DFT results

amorphous InGaZnO4, In atom (bonded to 5 O; to 6 O without the defect; 2.22 Å from the defect) at an O vacancy (charge +2; the missing O was bonded to 3 In and 1 Ga; nearest metals In at 2.2 Å, Ga at 2.2 Å, In at 2.4 Å, In at 2.9 Å and Zn at 3.5 Å) by DFT-r2SCAN (remark: not checked against measurements; a learned potential made the glass; without the cell's charged background, about 0.2 eV higher per unit of positive charge; with the core hole its sign may differ) → In 1s binding energy shift in the initial-state approximation, relative to the In mean in the pristine film 0.00 eV, change in the atom's initial-state In 1s binding energy on introducing the defect 0.30 eV